Computed values

compound, space group, system, functional, remark, "ΔP_min, lowest principal value of the transition-state elastic dipole tensor less the orientational average of the ground-state one (P > 0 for expansion) [eV]", intermediate principal value of the saddle-point elastic dipole tensor relative to the orientation-averaged ground state (positive = expansive) [eV], "maximum eigenvalue of the elastic dipole difference P_saddle − ⟨Pgs⟩, with ⟨ ⟩ the average over orientations (positive = expansive) [eV]"
3C-SiC, F-43m, "Ti hopping between interstitial positions, path: the lowest for long-range travel, charge +4", DFT (PBEsol), not checked against measurements, -15.7, 8.9, 8.9